Calculated properties

PET-MAD-S 1.6 (machine-learned potential) predicts that YGaAlN3 in P21 has an E_rel (reference: Cm ordering, 57% unlike pairs) of -2.188 meV atom⁻¹.